When YTi2InC (P4/mmm) is calculated with rev-vdW-DF2, the average DOS within approximately ±0.2 eV of the Fermi level is 0.862 states/eV per atom.

We ran HSE06 on VZrCN (R$\bar{3}$m, no. 166) and found that its average DOS within approximately ±0.2 eV of the Fermi level is 0.340 states/eV per atom.

When TiAu$_{2}$Zn (P4/mmm, no. 123) is calculated with HISS, the average DOS within approximately ±0.2 eV of the Fermi level is 0.511 states/eV per atom and the average Fermi velocity is 6.075 10⁵ m/s.

When Ti$_{2}$TaAl$_{3}$ (Cmmm, no. 65) is calculated with r2SCAN, the average DOS within approximately ±0.2 eV of the Fermi level is 0.597 states/eV per atom, the Drude ħω_p (rms average over x, y and z) is 5.030 eV and the (ρλ)_avg over directions is 10.49 10⁻¹⁶ Ω m².

We ran optB88-vdW on Y2ZnSi2 (Immm) and found that its average DOS within approximately ±0.2 eV of the Fermi level is 0.712 states/eV per atom.

When ZrNbMoCu (F$\bar{4}$3m, no. 216) (fixed ZrNbMoIr cell) is calculated with LDA, the average DOS within approximately ±0.2 eV of the Fermi level is 0.853 states/eV per atom and the average Fermi velocity is 3.862 10⁵ m/s.

When PtIn$_{2}$ (Fm$\bar{3}$m, no. 225) (uniaxial [110] strain of +2.25%, laterally clamped) is calculated with SCAN+rVV10, the average DOS within approximately ±0.2 eV of the Fermi level is 0.364 states/eV per atom, the average Fermi velocity is 11.64 10⁵ m/s, the strain energy per atom is 4.806 meV per atom and the applied uniaxial stress (σ > 0 for tension) is 4.023 GPa.

We ran r2SCAN+rVV10 on V3Se2 (I4/mmm) (on the lattice of Nb3Se2) and found that its average DOS within approximately ±0.2 eV of the Fermi level is 0.922 states/eV per atom.

When Ni$_{2}$AuIn (P4/mmm, no. 123) is calculated with LDA+SOC, the average DOS within approximately ±0.2 eV of the Fermi level is 0.334 states/eV per atom.

We ran HISS on MgYCuZn (F$\bar{4}$3m, no. 216) and found that its average DOS within approximately ±0.2 eV of the Fermi level is 0.451 states/eV per atom, its average Fermi velocity is 6.438 10⁵ m/s, its modulus of rigidity (Hill average) is 34.52 GPa, its VRH-averaged elastic modulus E is 88.04 GPa, its elastic constant C$_{11}$ is 101.7 GPa and its elastic constant C$_{12}$ is 47.09 GPa.

When Sc$_{2}$BiAs (R$\bar{3}$m, no. 166) is calculated with r2SCAN-L, the average DOS within approximately ±0.2 eV of the Fermi level is 0.210 states/eV per atom and the average Fermi velocity is 5.617 10⁵ m/s.

When IrPtCu$_{6}$ (P4/mmm, no. 123) is calculated with WC, the average DOS within approximately ±0.2 eV of the Fermi level is 0.667 states/eV per atom.

When C$_{3}$Si$_{2}$ (Imm2, no. 44) is calculated with HSE06, the average DOS within approximately ±0.2 eV of the Fermi level is 0.106 states/eV per atom.

When Ba$_{2}$AgSi (R3m, no. 160) is calculated with MS-B86bl, the average DOS within approximately ±0.2 eV of the Fermi level is 0.568 states/eV per atom and the average Fermi velocity is 3.019 10⁵ m/s.

We ran HSE06 on CdRuPdIn (F$\bar{4}$3m, no. 216) and found that its average DOS within approximately ±0.2 eV of the Fermi level is 0.353 states/eV per atom, its average Fermi velocity is 6.390 10⁵ m/s, its modulus of rigidity (Hill average) is 67.00 GPa, its VRH-averaged elastic modulus E is 175.2 GPa, its elastic constant C$_{11}$ is 207.7 GPa and its elastic constant C$_{12}$ is 124.2 GPa.

We ran LAK on ZrMo$_{3}$B$_{4}$ (Pmm2, no. 25) and found that its average DOS within approximately ±0.2 eV of the Fermi level is 0.342 states/eV per atom.

When AgNi$_{2}$Cu$_{3}$ (P6/mmm, no. 191) is calculated with r2SCAN, the average DOS within approximately ±0.2 eV of the Fermi level is 0.578 states/eV per atom.

We ran r2SCAN on Sn3SSe3Te2 (P3m1) (on the lattice of Zr3SSe3Te2) and found that its average DOS within approximately ±0.2 eV of the Fermi level is 0.220 states/eV per atom.

We ran r2SCAN on LaAgZn$_{2}$ (R$\bar{3}$m, no. 166) and found that its average DOS within approximately ±0.2 eV of the Fermi level is 0.883 states/eV per atom, its average Fermi velocity is 4.134 10⁵ m/s, its Drude ħω_p (rms average over x, y and z) is 4.692 eV, its ω$_{p}$ (basal plane) is 5.207 eV, its ħω_p,c is 3.436 eV and its (ρλ)_avg over directions is 12.60 10⁻¹⁶ Ω m².

We ran LAK on HfZr4Ga (P4/mmm) and found that its average DOS within approximately ±0.2 eV of the Fermi level is 1.066 states/eV per atom.

When MnPd$_{7}$ (Fm$\bar{3}$m, no. 225) is calculated with WC (remark: not the ground state), the average DOS within approximately ±0.2 eV of the Fermi level is 1.322 states/eV per atom and the max. atomic spin moment m$_{s}$ is 4.238 Bohr magnetons.

When NiCoO2 (R-3m) (+3.6% biaxial strain in the (0001) plane) is calculated with HISS, the average DOS within approximately ±0.2 eV of the Fermi level is 0.079 states/eV per atom, the strain energy per atom is 29.55 meV per atom and the average in-plane normal stress (+ tensile, − compressive) is 13.34 GPa.

We ran HSE06 on In$_{4}$HgSeTe$_{2}$ (P2/m, no. 10) (under an applied pressure of 1 GPa) (remark: doubtful: differences from other cells or methods may come from unequal k-meshes, smearings or other settings) and found that its average DOS within approximately ±0.2 eV of the Fermi level is 0.330 states/eV per atom.

We ran MS0 on Pt3Li2 (P-3m1) and found that its average DOS within approximately ±0.2 eV of the Fermi level is 0.433 states/eV per atom.

When TaWAs$_{2}$ (Imm2, no. 44) is calculated with optPBE-vdW, the average DOS within approximately ±0.2 eV of the Fermi level is 0.387 states/eV per atom and the average Fermi velocity is 4.659 10⁵ m/s.

We ran rVV10 on MoSbBi (I4/mmm, no. 139) (+1.5% (001) biaxial strain) (remark: doubtful) and found that its average DOS within approximately ±0.2 eV of the Fermi level is 0.588 states/eV per atom.

When CaRu$_{2}$GeAs (I4mm, no. 107) (+0.5% (100) biaxial strain) is calculated with optB88-vdW, the average DOS within approximately ±0.2 eV of the Fermi level is 0.577 states/eV per atom, the strain energy per atom is 0.494 meV per atom and the average in-plane normal stress (+ tensile, − compressive) is 0.845 GPa.

We ran optB88-vdW on Rh$_{2}$MgIn (P4/mmm, no. 123) and found that its average DOS within approximately ±0.2 eV of the Fermi level is 0.347 states/eV per atom and its average Fermi velocity is 6.083 10⁵ m/s.

We ran AM05 on Ba$_{2}$Au$_{4}$ZnGaIn$_{2}$ (C222, no. 21) and found that its average DOS within approximately ±0.2 eV of the Fermi level is 0.547 states/eV per atom.

When NbTiMoS6 (P3m1) is calculated with rVV10, the average DOS within approximately ±0.2 eV of the Fermi level is 0.508 states/eV per atom, the modulus of rigidity (Hill average) is 26.87 GPa, the VRH-averaged elastic modulus E is 68.72 GPa, the elastic constant C$_{11}$ is 171.8 GPa, the elastic constant C$_{12}$ is 58.49 GPa and the elastic constant C$_{13}$ is 13.08 GPa.

When TiAg$_{2}$In$_{4}$ (P4/mmm, no. 123) is calculated with HSE06, the average DOS within approximately ±0.2 eV of the Fermi level is 0.332 states/eV per atom.

We ran PBEsol on Au3Ga2 (P-3m1) and found that its average DOS within approximately ±0.2 eV of the Fermi level is 0.294 states/eV per atom.